First-principles data

1. Fm-3m RbH(100) on Amm2 La4O4Se3(100): r2SCAN+rVV10 with HSE06 band edges valence band offset (RbH relative to La4O4Se3) 0.13 eV, conduction band offset (RbH relative to La4O4Se3) 1.81 eV
2. F-43m ZnS(100) on R-3m SrCeN2(10-14): r2SCAN+rVV10 with HSE06 band edges valence band offset (ZnS relative to SrCeN2) -0.50 eV, conduction band offset (ZnS relative to SrCeN2) 0.93 eV
3. P-4m2 AlGaAs2(100) [zincblende (110)] on P-4m2 AlInAs2(100) [zincblende (110)]: r2SCAN+rVV10 with dielectric-dependent hybrid r2SCAN band edges (remark: not checked against measurements) valence band offset (AlGaAs2 relative to AlInAs2) -0.14 eV, conduction band offset (AlGaAs2 relative to AlInAs2) 0.13 eV
4. SrBi2Ta2O9(110) (Cmc2_1)/WS2(0001) (P6_3/mmc): r2SCAN+rVV10 with HSE06 band edges valence band offset (SrBi2Ta2O9 relative to WS2) -1.68 eV, conduction band offset (SrBi2Ta2O9 relative to WS2) 0.55 eV